PBE run on KYS₂ (R3̄m), (112̄0) facet, d_slab = 8.1 Å finished: electron affinity = 2.2 eV
HSEsol run on Bi₂Se₃, neutral missing selenium atom (3-fold site) in a sheet, 35-site supercell (remark: doubtful) finished: electron affinity = 4.9 eV
LDA run on TiSnS₄ (Imma), (110) facet, d_slab = 10.0 Å finished: electron affinity = 5.5 eV
r2SCAN+D3(BJ) run on Hf2SSe2Te (Pm), sheet, 2 layers finished: electron affinity = 4.9 eV
r2SCAN run on Zn₂SeS (P3m1), (112̄0) facet, d_slab = 9.7 Å finished: electron affinity = 3.4 eV
PBE run on In₃GaP₂As₂ (Cm), (010) facet, d_slab = 4.2 Å finished: electron affinity = 3.7 eV
PBE run on Al₂NP (P3m1), (112̄0) facet, d_slab = 8.7 Å finished: electron affinity = 3.9 eV
LDA run on SiGe (Iba2), (100) facet, H-capped slab of thickness 6.8 Å finished: electron affinity = 3.8 eV